First-principles data

Compound & Symmetry & System & Method & Remark & Result \\
\hline
Mg at the coincidence interface between Cu(111) and bilayer graphene & - & one solute per 0.66 nm² of interface, 12:13 surface-cell match, rotation angle 16.1°, graphene under -1.5% and -1.5% in-plane strain & rev-vdW-DF2 & the same calculation in r2SCAN missed its lab check; an idealized interface, with no sites tried inside the graphene & change in ideal cleavage energy per impurity atom with the impurity staying on graphene (Rice–Wang, negative if weakening) 1.82 eV \\
β-Si3N4 & P63/m & O on N's site, charge -2, spin 1/2, on the N site with 3 Si at a mean 1.74 Å, about C1 symmetry, nucleus: Si with 1 O at 1.65 Å and 3 N at 1.75 to 1.82 Å, with the most spin & PBEsol on HSE06 geometries & this charge is never the stable one & net spin within the atom's Voronoi cell 0.240 electrons \\
initially clean (0001) facet of α-phase Al₂O₃ with HBr adsorbed to a surface density of 5.1 × 10¹⁴ molecules/cm² & - & reaction HBr(g) → HBr(surface, split or whole), 1.37 nm² surface cell & r2SCAN+rVV10 & not checked against measurements & mean energy of reaction for building up this coverage from zero -2.11 eV; average ΔE of reaction over the coverage range from 2.9 per nm² to the present coverage -1.99 eV \\
cleavage of the Si–Si bond in the Si cluster model Si(OH)₃-SiH₃ by HCl in water & - & reactants plus 3 explicit H2O, preformed etchant complex conc. 1 M, direct non-adduct route & PBE0-D3(BJ)/SMD//B3LYP-D4 & this method missed its lab check; the change with temperature is unreliable & log10 of the per-bond transition state theory rate in s⁻¹ at 80 °C with 1 M preformed etchant complex -6.5 \\
amorphous InGaZnO₄ generated with a cooling rate of 270 K/ps & - & O atom (bonded to 1 In and 2 Ga; 3.95 Å from the defect) at an O vacancy (charge +2; the missing O was bonded to 2 In and 2 Zn; nearest metals Zn at 1.6 Å, Zn at 1.9 Å, In at 2.5 Å, In at 2.6 Å and Ga at 3.0 Å) & r2SCAN meta-GGA & such values missed their lab check; a learned potential made the glass; includes a lasting rearrangement of the glass & oxygen-17 quadrupolar coupling C_Q 3.95 MHz; EFG tensor asymmetry 0.82 \\
intermediate in the aqueous cleavage of the Si-O bond of Si(OCH2CH3)3-OCH2CH3 by acid hydrolysis with H3O⁺ & - & 3 further explicit waters, etchant at 1 mol/L, associative path; at this point: adduct & B3LYP-D4/C-PCM & - & interatomic distance r(Si-O) for the bond to the departing group 1.847 Å \\
[NiCl₃(H₂O)₃] (solvent: water) & - & octahedral, spin multiplicity 2 & B3LYP-D4/C-PCM with no outer waters & spin-contaminated & highest harmonic frequency 3811 cm-1 \\
slab model of the orthorhombic Pca21 ZrO₂ (010) surface (free-standing, 2 cation layers) & - & polar axis along c, 2 O per surface replaced by 2 F each, per 27 Å² cell & LDA on r2SCAN+rVV10 geometries & not checked against measurements; the film left that phase as it relaxed, and what it became depends on the search & surface excess energy per unit area, averaged over the top and bottom surfaces and referenced to the crystal and free HF and H₂O at 0 K -1.488 J m⁻²; relative energy ΔE with the bulk m-phase (P21/c) and isolated HF and H₂O at 0 K as reference states -1205.2 meV per cation; abs. face-to-face vacuum-level offset 0.00 eV \\
CH₃ on Cp-precovered Mo(110) (2.3 Cp/nm²) & - & surface cell area 1.75 nm² & rev-vdW-DF2 & this method missed its lab check on clean surfaces & adsorption energy ΔE_ads (exothermic negative) -2.64 eV \\
zinc(II) oxide & P6₃mc & intrinsic I2 fault on the (0001) plane, stretched by 3% perpendicular to the plane, with the work term for that constant stress included & HSE06 on r2SCAN geometries & not checked against measurements & planar fault energy 63.9 mJ/m² \\
non-crystalline In–Ga–Zn oxide with [In]:[Ga]:[Zn] = 1:3:2 & - & Zn atom (neighbours O at 1.90, 1.90 and 1.96 Å; nearest metal Zn at 2.74 Å; 2.41 Å from the defect) at an O vacancy (charge +2; the missing O was bonded to 1 In, 1 Ga and 1 Zn; nearest metals Zn at 2.4 Å, In at 2.9 Å, Ga at 3.2 Å, Ga at 3.3 Å and Ga at 3.4 Å) & r2SCAN meta-GGA & not checked against measurements; a learned potential made the glass; without the cell's charged background, about 0.2 eV higher per unit of positive charge; with the core hole its sign may differ & Zn 1s binding energy shift in the initial-state approximation, relative to the Zn mean in the pristine film 1.13 eV; initial-state contribution to the Zn 1s binding energy shift, referenced to the same atom with no defect present 1.17 eV \\
rutile TiO2 with 1 Al for Ti and 1 Ta for Ti in 8 formula units & - & lowest arrangement found, (110) film clamped to the lattice of MoO2, space group Cm & r2SCAN+rVV10 & not checked against measurements; for one orientation of the dopants & strain energy relative to the unstrained cell 188.7 meV per formula unit; average in-plane stress σ_avg (> 0 for tension) -9.1 GPa; film in-plane strain set through the basal cell parameter (positive in tension) 5.84 %; in-plane strain εc imposed through lattice constant c (tensile > 0) -5.96 % \\
the gas-phase dissociation ZrFCl2 → ZrCl2 + F & - & - & ωB97M-V//ωB97X-D3(BJ) & not checked against measurements & bond dissociation energy (BDE) at 0 K 6.83 eV \\
the gas-phase ligand exchange NbH3Cp2 + SiH3N(CH3)2 → NbH2(N(CH3)2)Cp2 + SiH4 & - & - & r2SCAN-D4//ωB97X-D3(BJ) & not checked against measurements & ΔH‡(298 K) relative to separated reactants on the singlet surface 144.3 kJ/mol \\
Si–H bond breaking by F⁻ attack on SiH(GeH₃)F-H in water (cluster model for SiGe) & - & 3 extra explicit H2O, [etchant] = 1 M, associative pathway & PBE0-D3(BJ)/SMD//B3LYP-D4 & this method missed its lab check; no saddle was found, so a constrained structure stands in for it; in ωB97M-V/SMD it lies below a neighboring minimum, so is no barrier from that side & ΔG‡(TS1) vs. separated reactants (Si–F formation, 25 °C) 32.0 kJ/mol \\
Al(N(CH₃)₂)(C₂H₅)₂ fragment on the aluminum-terminated Al₃Ta(110) surface & - & - & r2SCAN+rVV10//rev-vdW-DF2 & the same calculation in rev-vdW-DF2 missed its lab check on binding energies; some starts fell apart, so it may be short-lived & ΔG_ads (harmonic approximation, 200 °C, 10 Pa) -0.76 eV; ΔG_ads (harmonic approximation, 300 °C, 10 Pa) -0.44 eV; ΔG_ads (harmonic approximation, 400 °C, 10 Pa) -0.12 eV \\
outdiffusion of oxygen at the NiSi₂(111) surface with Si termination & - & 2.0 O atoms/nm², from the lowest-energy site at a depth of 2.58–5.16 Å to the lowest-energy site within 2.58 Å below the surface & rev-vdW-DF2 + harmonic transition-state theory & not checked against measurements; a whole plane shifted sideways, so it may depend on the slab's size & log10 k (k in s⁻¹) at 200 °C 4.5; log10 k (k in s⁻¹) at 300 °C 6.0; log10 k (k in s⁻¹) at 400 °C 7.0 \\
zinc-blende GaAs & F-43m & Sn on As's site, in its lowest form at each charge & HSE06 hybrid DFT & - & ΔEf (q = 0) at a hydrostatic volume change ΔV/V0 = -1.5% 89 meV; ΔEf (q = 0) at a hydrostatic volume change ΔV/V0 = +1.5% -87 meV; change in defect formation energy at -2% biaxial strain in the (001) plane, most favorable orientation, charge state 0 71 meV; change in defect formation energy at +2% biaxial strain in the (001) plane, most favorable orientation, charge state 0 -190 meV; strain-induced shift in formation energy for the lowest-energy defect orientation, uniaxial stress along [110], -1% strain, q = 0 -7 meV; strain-induced shift in formation energy for the lowest-energy defect orientation, uniaxial stress along [110], +1% strain, q = 0 -52 meV \\
wurtzite Al₀.₆₇Sc₀.₃₃N(0001) capacitor with short-circuited Mo(110) electrodes & - & 8 cation planes thick, ordered alloy with zigzag chains of the rarer cation, bcc Mo strained to fit the film, abrupt single-domain model, with 1 N added for each outermost cation at its top interface, polarized away from the top interface, planes counted from the interface that the polarization points away from & r2SCAN+rVV10 & not checked against measurements; an electrode reconstructed & out-of-plane polar cation–anion displacement in cation layer 7 0.47 Å; out-of-plane polar cation–anion displacement in cation layer 8 0.51 Å \\
clean (111) facet of Cu₂O & - & ordered monolayer of the amine C6H7N (R-NH2 → RNH2*, R = phenyl), molecules packed at 3.23 per nm², 1 to a cell & optB88-vdW on rev-vdW-DF2 geometries & this kind of calculation missed its lab check; such changes were mostly too negative; a non-stoichiometric surface may be more stable; includes a rearrangement of the surface & ΔWF upon coating (vacuum-level offset, band bending not included) -1.91 eV \\
the gas-phase ion-pair formation e⁻ + MoO2Br → MoO2⁺ + Br⁻ + e⁻ & - & - & B2GP-PLYP-D3(BJ)//ωB97X-D3(BJ) & not checked against measurements; spin-contaminated & 0 K thermochemical limit for the reaction 9.43 eV \\
*CCCCC → *CCC + *C2 on the Si-terminated (112) facet of tetragonal-phase MoSi₂ & - & - & harmonic transition-state theory on RPBE//rev-vdW-DF2 & the surface itself rearranges & log10 of the forward rate constant in s⁻¹ at 200 °C -6.5; log10 of the forward rate constant in s⁻¹ at 300 °C -2.9; log10 of the forward rate constant in s⁻¹ at 400 °C -0.5; common logarithm of the rate constant of the back reaction in s⁻¹ per site, at 300 °C and unit coverages 0.7 \\
amorphous Si₅₂N₅₆H₁₆ (a model of Si-rich SiN:H at 13 at.% H concentration) & - & reaction Si-H + H2O → Si-OH + H2 of one molecule with one Si-H bond, at one 1.49 Å bond picked for a low transition state and for a low product, with the attacked Si bonded to 2 H and 2 N, and the leaving H to 1 Si & rev-vdW-DF2 on r2SCAN+rVV10 geometries & not checked against measurements; the glass is a bond-switching model & reactant complex energy with respect to the isolated molecule and the empty glass -0.42 eV \\
OH⁻ attack on the germanium model cluster GeH(GeH₃)(OH)-H in water with cleavage of the Ge–H bond & - & 3 extra explicit H2O, [etchant] = 1 M, associative pathway & r2SCAN-D4/SMD//B3LYP-D4 & this method missed its lab check; the change with temperature is unreliable; ωB97M-V's barriers for Ge and SiGe are far above those from measured etch rates & log₁₀(k_TST/s⁻¹) per bond (80 °C, [etchant] = 1 M) -4.2 \\